r²SCAN+rVV10 run on InSnSbTe [No. 160] finished: ρ_calc = 6.89 g/cm3, decomposition energy (negative if stable) = 58 meV per atom, cohesive energy per atom = 3.04 eV per atom, electronic DOS g(EF) = 0.38 per eV per atom
DFT-r2SCAN run on Ba2Pd3PtTl2In2 [Pm], (100) surface finished: surface energy per unit area = 0.68 J/m^2